DFT results

## Y3Ga3In2N8 in P2/m
LAK results
effective mass of electrons: 0.23 m_0

## BaSrRhH$_5$ in Imm2, under uniaxial strain of -1.2% in the [100] direction
GGA-PBEsol results
total energy per atom referenced to zero strain: 0.448 meV per atom
uniaxial normal stress (compression negative): -0.589 GPa

## MgNa$_2$SnSe$_4$ in I$\bar{4}$
PBEsol+SOC results
ΔE$_f$: -0.86 eV atom⁻¹

## Ca8Co in Fm-3m, -1.5% uniaxial strain along [110]
GGA-PBEsol results
mean atomic volume: 36.0 A^3/atom

## Zn$_6$GaAl in Cmmm, P4/mmm configuration
GGA-PBEsol results
a: 5.484 Å
unit cell dimension b: 5.539 Å
c: 7.820 Å
density: 6.837 g/cm³
mean nearest-neighbour distance: 2.742 Å

## HgPb$_3$S$_2$SeTe in I4mm
PET-MAD-S 1.6 (machine-learned potential) results
remark: without LO-TO splitting
highest optical phonon frequency at Γ: 237 cm^-1

## TiSHBr in R3m
DSH results
calculated bandgap energy: 2.15 eV

## CdAlPS in R3m
B3LYP results
mean atomic volume: 23.3 A^3/atom

## Pd2PtB2 in C2
HSE06 results
mean atomic volume: 12.0 A^3/atom

## C2HgN2Se2 in P21/c, -3% uniaxial strain along [010]
rVV10 results
mean atomic volume: 21.3 A^3/atom

## PtAu$_2$Ag$_4$ in Cmmm, cell parameters taken from PtAu$_2$Cu$_4$
GGA-PBEsol results
mean density of states in a window of roughly ±0.2 eV centred on E$_F$: 0.271 states/eV per atom

## SnGeIn$_2$O$_5$ in P3m1
rev-vdW-DF2 results
mean atomic volume: 14.2 A^3/atom

## CrPt4AuP in P4/mmm
GGA-PBEsol results
ΔE$_f$: -0.25 eV atom⁻¹

## PbSbAsO6 in P312
GW (G0W0 from r2SCAN) results
calculated smallest direct gap: 4.742 eV

## In$_7$GaSe$_4$S$_4$ in P3m1, under 0.5 GPa
rev-vdW-DF2 results
hole conductivity effective mass (directional harmonic mean): 0.174 m_0

## InTe$_2$ in Pa$\bar{3}$
r2SCAN+D3(BJ) results
mean density of states in a window of roughly ±0.4 eV centred on E$_F$: 0.482 states/eV per atom
energy per atom referenced to the Cmcm structure: 110.5 meV per atom